Simulation summary

Task: estimate the HSE result for a Si vacancy near the interface of pseudomorphic Si₀.₇₅Ge₀.₂₅ on Si(001) (4.8 Å into the Si0.75Ge0.25 from interface 1, at a site bonded to 4 Si, Fermi level at the VBM of Si0.75Ge0.25, against Si) (remark: one site in one model; a nearby site is lower; a lower state of another sort isn't counted; includes a wider rearrangement of the stack; not checked against measurements).
Answer: formation energy for a defect charge of -1 4.21 eV

Task: estimate the r2SCAN+rVV10 result for the reaction O-H* + HfCp(NMe2)3 → O-Hf(C5H5)(NMe2)2* + HNMe2 (first ligand exchange) on hydroxylated monoclinic HfO2(-111), with 2.3 terminal OH and 2.3 bridging OH per nm² (1.31 nm² cell) (remark: other bonds change too).
Answer: zero-point vibrational contribution to the energy of reaction, from isolated reactants to isolated products -0.02 eV

Q: What does PBEsol ΔSCF on r2SCAN+rVV10 geometries give for a Cl atom (in Cl3Hf; bonded to Hf, and to Zr of the surface; Cl-Hf 2.52 Å, Cl-surface Zr 2.73 Å) of the adsorbed product of the step HfCl4 → HfCl3* + Cl* on bare m-ZrO₂(1̄11) surface (coverage = 0.75/nm2) (remark: its lab check passed, but had no case like this; the product may have lower forms)?
A: The Cl 2p3/2 core-level binding energy (CLBE, from the surface's pre-adsorption vacuum level, aligned to one measured peak) is 203.78 eV.

Q: What does r2SCAN+rVV10 give for (dimethylamino)trimethylsilane adsorbed on H/O/TiN(111) with a full O layer on the next-layer N sites and an H:O ratio of 1:3, H sitting on O (A = 0.93 nm² per cell)?
A: The change in the cell's dipole moment on adsorption (positive if its positive end points outward) is 0.33 e Å, the ΔΦ_ads is -0.64 eV, the zero-point energy (ZPE) contribution to the adsorption energy is 0.02 eV and the adsorption entropy from harmonic vibrational frequencies at 250 °C and 1 bar is -196 J/(mol K).